DFT results

r²SCAN predicts that CuB3S4 [C2/m] has a formation energy ΔEcp relative to the most competing phases of 46 meV atom⁻¹.